PET-OMat-S (machine-learned potential) gives chromium(II) diphosphate in P21/c, monoclinic (remark: without LO-TO splitting) a highest Γ-point phonon frequency of 1155 cm^-1. GGA-PBEsol predicts that ordered BaZr0.5Hf0.5O3 in P4/mmm, tetragonal (remark: without LO-TO splitting) has a highest Γ-point phonon frequency of 734 cm^-1. MACE-MPA-0 (machine-learned potential) gives FeRhNi6 in Fmmm, orthorhombic (remark: without LO-TO splitting) a highest Γ-point phonon frequency of 251 cm^-1. PET-OMat-S (machine-learned potential) predicts that MgBePb2P4 in I-4, tetragonal (remark: without LO-TO splitting) has a highest Γ-point phonon frequency of 533 cm^-1. MACE-MPA-0 (machine-learned potential) predicts that Ba3Gd2Se6 in I4/mmm, tetragonal (remark: without LO-TO splitting) has a highest Γ-point phonon frequency of 205 cm^-1. rVV10 gives C2H6N4Se2 in P21/c, monoclinic (remark: without LO-TO splitting) a highest Γ-point phonon frequency of 3266 cm^-1. PET-OMat-S (machine-learned potential) predicts that TiCoPtAl in F-43m (remark: without LO-TO splitting) has a highest Γ-point phonon frequency of 287 cm^-1. GGA-PBEsol gives TaNi6Sb in P4/mmm, tetragonal (remark: without LO-TO splitting) a highest Γ-point phonon frequency of 256 cm^-1. MACE-MPA-0 (machine-learned potential) gives Ca2OsBiO6 in R-3, rhombohedral (remark: without LO-TO splitting) a highest Γ-point phonon frequency of 638 cm^-1. SevenNet-l3i5 (machine-learned potential) predicts that Ta5WRu6 in Immm, orthorhombic (remark: without LO-TO splitting) has a highest Γ-point phonon frequency of 174 cm^-1. GGA-PBEsol gives ordered Hf0.5Zr0.25Ti0.25O2 in P-42m, tetragonal (ε_biax = +1% in the (001) plane, all other strains zero) (remark: without LO-TO splitting) a highest Γ-point phonon frequency of 718 cm^-1. GGA-PBEsol predicts that CaLaFe4Si4 in P4/mmm, tetragonal (remark: without LO-TO splitting) has a highest Γ-point phonon frequency of 434 cm^-1. GGA-PBEsol gives Ti2W3Ni in C2 (remark: without LO-TO splitting) a highest Γ-point phonon frequency of 288 cm^-1. MACE-MPA-0 (machine-learned potential) gives Ti2TaVGe2 in Immm (remark: without LO-TO splitting) a highest Γ-point phonon frequency of 279 cm^-1. GGA-PBEsol predicts that RbKSnCl6 in I-4, tetragonal (remark: without LO-TO splitting) has a highest Γ-point phonon frequency of 300 cm^-1. PET-OMat-S (machine-learned potential) predicts that TiZr2CrN4 in R3m (remark: without LO-TO splitting) has a highest Γ-point phonon frequency of 548 cm^-1. GGA-PBEsol gives SbNi2GaO6 in R3, rhombohedral (remark: without LO-TO splitting) a highest Γ-point phonon frequency of 632 cm^-1. PET-OMAD-S (machine-learned potential) predicts that LuTaN2 in P63/mmc, hexagonal (remark: without LO-TO splitting) has a highest Γ-point phonon frequency of 662 cm^-1. GGA-PBEsol predicts that Rb2SCl4Br2 in I4/mmm, tetragonal (remark: without LO-TO splitting) has a highest Γ-point phonon frequency of 341 cm^-1. PET-OMat-S (machine-learned potential) predicts that MgCuZn2Se4 in I-42m, tetragonal (remark: without LO-TO splitting) has a highest Γ-point phonon frequency of 270 cm^-1. GGA-PBEsol gives ordered Ga0.25Al0.75P in Pmm2, orthorhombic (biaxially strained by -0.75% in the (100) plane) (remark: without LO-TO splitting) a highest Γ-point phonon frequency of 448 cm^-1. rVV10 gives C10H10Br4 in P21/c, monoclinic (at a pressure of 2 GPa) (remark: without LO-TO splitting) a highest Γ-point phonon frequency of 3119 cm^-1. MACE-MPA-0 (machine-learned potential) predicts that BaRu3Cu2 in P6/mmm, hexagonal (remark: without LO-TO splitting) has a highest Γ-point phonon frequency of 185 cm^-1. PET-OMAD-S (machine-learned potential) predicts that Be2Zn3S4Te in R3m, rhombohedral (remark: without LO-TO splitting) has a highest Γ-point phonon frequency of 612 cm^-1. SevenNet-0 (machine-learned potential) gives MnFeCo2Ni4 in Pmm2, orthorhombic (remark: without LO-TO splitting) a highest Γ-point phonon frequency of 271 cm^-1. PET-OMat-S+D3(BJ) (machine-learned potential) predicts that Sb4S2TeSeCl4 in Cm, monoclinic (remark: doubtful: it relaxed to a cell whose proportions differ from the given one's by over 8%; without LO-TO splitting) has a highest Γ-point phonon frequency of 278 cm^-1. PET-MAD-S 1.6 (machine-learned potential) predicts that La4SbAs2Te in P2/m, monoclinic (remark: without LO-TO splitting) has a highest Γ-point phonon frequency of 149 cm^-1. MACE-MPA-0 (machine-learned potential) predicts that Ta5Mn4Ni in P4/mmm, tetragonal (remark: without LO-TO splitting) has a highest Γ-point phonon frequency of 256 cm^-1. rVV10 gives C6N6O3 in P21/c, monoclinic (at a pressure of 4 GPa) (remark: without LO-TO splitting) a highest Γ-point phonon frequency of 2267 cm^-1. GGA-PBEsol predicts that FeIr6Cu in P4/mmm, tetragonal (remark: without LO-TO splitting) has a highest Γ-point phonon frequency of 225 cm^-1. MACE-MPA-0 (machine-learned potential) gives CoTl2 in Fddd (remark: without LO-TO splitting) a highest Γ-point phonon frequency of 145 cm^-1. PET-OMat-S (machine-learned potential) predicts that WHfO4 in P213, cubic (remark: without LO-TO splitting) has a highest Γ-point phonon frequency of 777 cm^-1.